DFT results

Formula; Space group; Method; Volume [Å³/atom]
Ni3PdN; Cmmm; r²SCAN; 10.7
CaMg4Rh; Pmma; r²SCAN; 23.0